DFT results

| compound | symmetry | case | theory | remark | result |
|---|---|---|---|---|---|
| the reaction Ru(EtCp)2* → Ru(EtCp)* + (EtCp)* on Ru(10-15) precovered with 1.2 (EtCp) per nm² | - | 1.69 nm² cell | optB88-vdW//rev-vdW-DF2 | the same calculation in rev-vdW-DF2 missed its lab check on clean surfaces' barriers; an adsorbate's ring lies on the surface, and has nearly left its metal; an adsorbed state may be short-lived; the barrier may be far too high, as the path may not begin at the reactant's lowest pose | energy barrier for the surface reaction from the adsorbed initial state 0.31 eV |
| α-quartz O2Si | P3221 | complex formed by a S substitutional on O and a Zr substitutional on Si, net spin 1 μB at charge +1 and 0 μB at charge 0 | HISS | it has rearranged away from the named sites; one vibration describes it poorly; such values missed their lab check | HR factor, q = +1, starting at the q = 0 geometry 65; ħΩ (charge +1, +1/0 configuration coordinate) 21 meV; HR factor, q = 0, starting at the q = +1 geometry 70; ħΩ (charge 0, +1/0 configuration coordinate) 18 meV; 0 K emission peak width (FWHM) for capture of a CBM electron by the +1 charge state 0.52 eV; PL band width W(0 K) for hole capture by the 0 state 0.52 eV |
| a-InGaZnO (In:Ga:Zn = 2:1:1) | - | Ga atom (bonded to 4 O; 3.32 Å from the defect) at an O vacancy with one H 3.7 Å away (charge -1; as H on metal; the missing O was bonded to 1 In, 1 Ga and 1 Zn; the metals nearest to the vacant site are In at 2.2 Å, In at 2.6 Å, Ga at 3.3 Å, Zn at 3.6 Å and Ga at 3.8 Å) | r²SCAN | such values missed their lab check; a learned potential made the glass; it may ionize in a larger cell; metals trap two of the electrons, and in HSE06 such forms are almost never as stable as charge +1; includes a lasting rearrangement of the glass | quadrupole interaction constant C_Q of the ⁷¹Ga nucleus -19.5 MHz; asymmetry parameter of the nuclear quadrupole interaction 0.34 |
| Ti | P63/mmc | free-standing 0.59 nm diameter [10-10] nanowire, 8 atoms per repeat | PBEsol on rescaled r2SCAN geometries | this method missed its lab check on elements' work functions; partly reconstructed from the ideal cut | workfunction ϕ 3.37 eV |
| BAs (F-43m) with Mg on 6.25% of the B sites (2.3×10²¹ cm⁻³) | - | periodic array of neutral dopants, at the undoped r2SCAN lattice, no spin-orbit coupling | HSE06 on r2SCAN geometries | not checked against measurements | unfolded spectral weight at the Fermi wave vector k_F 55 %; Mg character of the band at the Fermi surface 3.5 %; Fermi-surface band character from the original atom on the dopant site, before substitution 2.8 % |
| diamond cubic Si | Fd-3m | Pt on Si's site next to Te on Si's site, charge +1, spin 1/2, about Cs symmetry, nucleus: Si with 3 Si at 2.32 to 2.36 Å and 1 Pt at 2.33 Å, 2.33 Å from the atom with the most spin | HSE | the isotropic part lacks core polarization | isotropic HFCC of ²⁹Si -92.1 MHz; anisotropic ²⁹Si hyperfine constant b (A∥ = a + 2b) -23.7 MHz |
| cyclohexa-1,3-diene on Mo(110) bearing 2.9 preadsorbed (CH3)3CN per square nanometre | - | 1.75 nm² cell, chd: 1,3-cyclohexadiene | r2SCAN+rVV10//rev-vdW-DF2 | the same calculation in rev-vdW-DF2 missed its lab check on clean surfaces; the clean surface's cell may differ in width | adsorption energy difference from the bare surface (positive if weaker) 1.25 eV |
| O interstitial near the o-Hf0.5Zr0.5O2(100)/a-SiO2 interface | - | 0.4 Å into the orthorhombic Hf0.5Zr0.5O2 from interface 2, bonded to 1 Hf + 1 Si + 1 Zr at charge +2, bonded to 1 Hf + 1 Si + 1 Zr at charge -2 | HSE | one site in one model; a metastable level; the defect moves or rebonds away from this site; this method missed its lab check; includes rebonding | unrelaxed -1 → -2 transition level above the valence band of orthorhombic Hf0.5Zr0.5O2 4.87 eV; reorganisation energy released in charge state -2 after vertical charge transition from -1 3.40 eV; ΔQ between the relaxed geometries of charge states -1 and -2 15.8 amu^½ Å |
| free-standing (111) slab of nonpolar orthorhombic (Pbcn) HfO2 with 5 cation layers | - | indexed on a 4.9 × 5.7 × 5.2 Å cell, with 4 H2O taken up on each face per 48 Å² cell | r2SCAN on r2SCAN+rVV10 geometries | the same calculation in r2SCAN+rVV10 missed its lab check; the bare film is only metastable | [E(slab + n H2O) − E(bare slab) − n E(H2O)]/n -1.369 eV |
| amorphous Ga-Zn-O with Ga:Zn = 1:5 | - | Zn atom (bonded to 4 O at 1.89 to 2.03 Å), defect-free, quenched sample 3 | r2SCAN with semicore states | such values missed their lab check; a learned potential made the glass; the sign means little, as η is near 1 | C_Q (e²qQ/h) of ⁶⁷Zn 15.2 MHz |
| gas-phase dissociative ionization e⁻ + SnCl3(hfac) → SnCl3⁺ + hfac + 2 e⁻ | - | hfac: hexafluoroacetylacetonato | B2GP-PLYP-D3(BJ)//ωB97X-D3(BJ) | not checked against measurements | E_th (thermochemical, 0 K) 11.89 eV |
| zircon-type HfO4Si | - | complex formed by an Al substitutional on Si and a N substitutional on O, charge +1, spin 1/2, about C1 symmetry, nucleus: O with 1 N at 1.43 Å, 1 Si at 1.75 Å and 2 Hf at 2.42 to 2.43 Å, 1.43 Å from the atom with the most spin | HSE | this charge is never the stable one | ¹⁷O A-tensor eigenvalue of smallest magnitude -2.13 MHz; oxygen-17 hyperfine interaction tensor eigenvalue with the middle absolute value 2.52 MHz; largest-magnitude principal value of the ¹⁷O hyperfine tensor -34.2 MHz; core spin-polarisation contribution to A_iso(¹⁷O) 5.84 MHz |
| beta-Ga2O3 | C2/m | complex formed by an In substitutional on Ga and an O vacancy defect, in its lowest form at each charge | r²SCAN | the pair may not be bound; not checked against measurements | ΔV_rel (q = +2, E_F = E_V) 11.7 Å³; V_rel (q = +2, E_F = CBM) 26.2 Å³; biaxial strain coefficient of the formation energy ((001) plane, tensile strain positive) in charge state +2, Fermi energy at the valence-band maximum -142 meV/%; strain derivative of the defect formation energy under uniaxial tension along [100], charge state +2, Fermi level at the VBM 21 meV/% |
| initially clean GaAs(110) with 1.5 Cl atoms added per nm² | - | recoil ejection of AsCl from the surface, kick along the outward normal to the group AsCl as a whole, which has 3 As-Ga bonds to the surface and whose As lies 1.99 Å below the highest atom, 1.35 nm² cell at 0 K, one trajectory after a recoil of 6.19 eV | r2SCAN molecular dynamics | - | AsCl restoring force (t = 201.25 fs) 0.53 eV/Å; AsCl restoring force (t = 277.16 fs) 0.08 eV/Å |
| a free-standing (111) film of 5 cation layers cut from cubic (fluorite, Fm-3m) CeO2 | - | in-plane lattice relaxed, with areas as cut, bare | r2SCAN+rVV10 | not checked against measurements | bond length averaged over cation layer 1 as counted from each of the two surfaces 2.327 angstrom; bond length averaged over cation layer 2 as counted from each of the two surfaces 2.336 angstrom; bond length averaged over cation layer 3 as counted from each of the two surfaces 2.338 angstrom |
| cyclopentadienyl detachment step on Al–Ir-terminated IrAl(110) (Al(CH3CH(CH2)CH3)2(Cp)* → Al(CH3CH(CH2)CH3)2* + (Cp)*) | - | - | harmonic transition-state theory on RPBE//rev-vdW-DF2 | an adsorbate's ring lies on the surface, and has nearly left its metal | lg(k_fwd/s⁻¹) at 200 °C 9.9; lg(k_fwd/s⁻¹) at 300 °C 10.6; lg(k_fwd/s⁻¹) at 400 °C 11.1 |